Hf3PbO8 [Immm], -1% equibiaxial strain in (001) by GGA-PBEsol → static dielectric constant ε0 25.0
Li2MgCl2Br2 [Cmmm] by r2SCAN meta-GGA → static dielectric constant ε0 13.1